Computed values

| compound | case | method | remark | shear domain-wall energy per unit length in the FK model [eV/nm] | E_DW (tensile wall, FK model) [eV/nm] | tensile domain-wall width w from the Frenkel-Kontorova (FK) model [nm] |
|---|---|---|---|---|---|---|
| a parallel bilayer of WSe2 sliding from AbA BcB to AbA CaC stacking | sites lettered from the bottom, anions in capitals | DFT (LDA) | not checked against measurements | 1.058 | 1.648 | 6.02 |
| a parallel bilayer of MoSe2 sliding from AbA BcB to AbA CaC stacking | under a vertical pressure of 8 GPa, sites lettered from the bottom, anions in capitals | optB86b-vdW | not checked against measurements; sensitive to the choice of valence shells | 1.787 | 2.856 | 3.04 |
| parallel-stacked bilayer InSe switched from AbbA BccB to AbbA CaaC by interlayer sliding | under 0.5 GPa of vertical compressive stress, atomic planes lettered upward, capitals mark anions | DFT (LDA) | not checked against measurements | 0.784 | 1.313 | 4.78 |
| a parallel bilayer of GaS sliding from AbbA BccB to AbbA CaaC stacking | sites lettered from the bottom, anions in capitals | DFT (LDA) | not checked against measurements | 0.717 | 1.162 | 7.04 |
| an antiparallel bilayer of PtSe2 sliding from AbC AcB to AbC BaC stacking | at -4% biaxial strain, sites lettered from the bottom, anions in capitals | rev-vdW-DF2 | not checked against measurements; sensitive to the choice of valence shells | 0.780 | 1.359 | 4.99 |
| antiparallel HfSe2 homobilayer switching from AbC AcB to AbC BaC stacking by interlayer sliding | under 8 GPa of vertical compressive stress, atomic planes lettered upward, capitals mark anions | rev-vdW-DF2 | not checked against measurements; sensitive to the choice of valence shells | 1.372 | 2.146 | 3.24 |